Formula & Space group & Functional & Result \\
\hline
NaPbBrF2 & P4mm & r2SCAN & EFG tensor eigenvalue V_zz for Na 0.55 ×10²¹ V/m²; EFG asymmetry parameter η at the Na site 0.00; Na quadrupolar coupling constant C_Q (absolute value) 1.40 MHz; highest Na NQR frequency 0.698 MHz; EFG tensor eigenvalue V_zz for Pb 3.10 ×10²¹ V/m²; EFG asymmetry parameter η at the Pb site 0.00 \\
C7H3FIN & P-1 & r²SCAN+rVV10 & E_f 0.00 eV per atom \\
Sc3SbSe2 & C2/c & r2SCAN & volume per atom 22.1 Å³ per atom \\
La2MnO2Se2 & Cmc2_1 & r2SCAN & energy offset ΔE to the next same-spin valence band 0.16 eV \\
CaSnGe2O6 & C2/c & r²SCAN shifted to the HSE06 gap & n (λ = 589 nm, E at 7° to a) 2.02; index of refraction along b at a wavelength of 589 nm 2.02; n(589 nm) nearly ⊥ ab 2.10 \\
Am2O2Cl & P-3m1 & r2SCAN & 3p-projected electron count per Cl site in the occupied bands 5.3; centroid of the occupied Cl 3p PDOS (E_F = 0) -5.77 eV \\
Y6C2ON2 & C2/m & r2SCAN & lightness (L*) 61; a* 0.00; yellowness (b*) 6; chroma in the CIE L*a*b* colour space 6 \\
Sc2Ru5SnB2 & P4/mbm & r2SCAN & ρλ along the worst axis 23.4 ×10⁻¹⁶ Ω m² \\